According to r2SCAN+rVV10, the reaction In(CH3)3(g) → In(CH3)2* + CH3* (dissociative adsorption; In(CH3)2 goes to the P atom and CH3 to the In atom) at the two atoms of one dimer (bare In and bare P) on pristine mixed-dimer-terminated InP(001)-2×4 (periodic surface cell, 2.77 nm²) (remark: not checked against measurements) has an E_ads of the unreacted molecule (negative = bound) of -0.95 eV and a reaction energy with the separated reactants as the zero of energy, to the product of -1.38 eV.

At the r2SCAN with half a core hole level, an O atom (of a hydroxyl; neighbours In at 2.18 Å (which has 6 O), In at 2.18 Å (5 O), In at 2.57 Å (6 O); H at 0.970 Å; 0.97 Å from the defect) at interstitial H (charge +1; as a hydroxyl; nearest metals In at 2.6 Å, In at 2.6 Å, In at 2.8 Å, In at 2.8 Å and In at 3.5 Å) in amorphous In2O3 (remark: such values missed their lab check; a learned potential made the glass) shows an O K-edge absorption onset shift relative to the same atom without the defect of 2.61 eV and a change in oxygen K-edge X-ray absorption centroid energy from that of the same atom without the defect of 1.23 eV.

At the DD-r2SCAN level, a Beᵢ center in Si-I (M_tot = 0 μ_B at q = +2, M_tot = 1 μ_B at q = +1) (remark: one vibration describes it poorly; such values missed their lab check) shows a S (q = +2, from the q = +1 geometry) of 4.0, an effective vibrational energy ħΩ of the charge +2 state along the +2/+1 configuration coordinate of 28 meV, a S (q = +1, from the q = +2 geometry) of 1.8, an effective vibrational energy ħΩ of the charge +1 state along the +2/+1 configuration coordinate of 21 meV and a PL FWHM (0 K, hole capture, initial charge +1) of 0.02 eV.

According to PBE0-D3(BJ)//ωB97X-D3(BJ), the gas-phase dissociative electron attachment e⁻ + SiEt → Si + C2H5⁻ (remark: not checked against measurements) has a thermochemical onset at 0 K of 3.16 eV.

At the CCSD(T)//ωB97X-D3(BJ) level, the gas-phase dissociative electron attachment e⁻ + SiHMe(OEt) → SiH(OEt) + CH3⁻ (remark: not checked against measurements) shows a thermochemical onset at 0 K of 2.14 eV.

At the HSE level, Au on Hf's site in HfZrO4 (Cmmm) (with the pure elements as reservoirs) (remark: a hybrid suits this metal reservoir poorly; not checked against measurements) shows a formation energy for EF in the middle of the band gap of 11.86 eV, a defect charge state q (EF at midgap) of -1 e, a formation energy E_f of the defect with charge +1 for a Fermi level at the top of the valence band of 11.07 eV, a formation energy E_f of the defect with charge -1 for a Fermi level at the top of the valence band of 14.52 eV, a formation energy E_f of the defect with charge -2 for a Fermi level at the top of the valence band of 17.28 eV and a formation energy E_f of the defect with charge -3 for a Fermi level at the top of the valence band of 20.72 eV.

According to optB88-vdW//rev-vdW-DF2, the reaction CHCCHC* → CCHCC* + H* on Al/Ir-terminated IrAl(110) (remark: not checked against measurements) has a reaction energy for separately adsorbed reactants and products of 0.46 eV.

At the GGA-PBEsol level, polar orthorhombic (Pca21) HfO2 with Gd on 6.25% of the cation sites and compensating vacancies on 1.56% of the O sites ((001) film at -1% biaxial strain, one quasi-random Hf30Gd2O63 cell) (remark: not checked against measurements; 4f levels left out) shows a calculated electronic band gap (counting any defect levels) of 3.39 eV.

At the r²SCAN level, an In atom (bonded to 5 O at 2.07 to 2.29 Å) (the higher in coupling of 2 such) in amorphous In-Ga-O with In:Ga = 3:1 (melt-quench model no. 2, without defects) (remark: such values missed their lab check, which had only other elements; a learned potential made the glass) shows a ¹¹⁵In NQCC (C_Q) of 227 MHz and an EFG tensor asymmetry of 0.66.

At the r2SCAN-D4//ωB97X-D3(BJ) level, the gas-phase dissociative ionization e⁻ + GaH(NH3) → Ga(NH3)⁺ + H + 2 e⁻ (remark: not checked against measurements) shows a thermochemical onset at 0 K of 7.88 eV.

At the PBEsol + Boltzmann transport with electron-phonon scattering level, PtPb (No. 194) (remark: the same calculation in r2SCAN missed its lab check on Hall coefficients for a constant mean free path; may not be converged) shows a weak-field ordinary Hall coefficient at 295 K with the magnetic field along the a axis of -0.205 ×10⁻¹⁰ m³/C, an ordinary weak-field Hall coefficient at 295 K with the field along the c axis (negative for electron-like carriers) of -0.275 ×10⁻¹⁰ m³/C, an ordinary RH at 295 K (low-field limit, directional average, negative if electron-like) of -0.228 ×10⁻¹⁰ m³/C and a 295 K Hall mobility calculated from directional means (phonon scattering only) of 1.4 cm²/Vs.

According to r2SCAN+rVV10, ZrO₂ in the tetragonal P42/nmc phase (pinned to the (011) surface mesh of the polar phase at +1% biaxial strain, own lowest-energy film orientation) has a mean Born effective charge on Zr atoms of 5.41 e and a mean Born effective charge on O atoms of -2.71 e.

At the PBEsol ΔSCF on r2SCAN geometries level, the Al_C–O_C complex in diamond (C) (charge -1, atom: O with 2 C at 1.40 Å and 1 Al at 1.67 Å, part of the defect) (remark: such values missed their lab check) shows an O 1s BE shift referenced to the O_i defect with charge 0 of 0.39 eV.

At the r²SCAN level, Pt (No. 225) (under (110)[001] shear, all other stress components relaxed) (remark: a lower, probably false magnetic state was set aside; past the first instability in r2SCAN) shows a strain perpendicular to the slip plane at a shear strain of 17.5% of -3.5 %.

According to HSE06 at r2SCAN's lattice, the C_Si–Ge_Si complex in quartz (SiO₂) (No. 154) (charge +1, C1 symmetry, local vibrational mode: the 2nd highest of 2) (remark: its lab check passed, but had no case like this) has a ν_harm of 1533 cm^-1.

According to ωB97X-D3(BJ), the product complex of the gas-phase ligand exchange Rh(acac)(cod) + Si2H6 → RhH(cod) + CH3C(O)CHC(CH3)OSiH2SiH3 (singlet; acac: acetylacetonate, cod: 1,5-cyclooctadiene) has a d(Si–O) for the bond formed by the reaction of 1.70 angstrom and a Mayer bond index of the Si-O bond that the reaction creates of 0.94.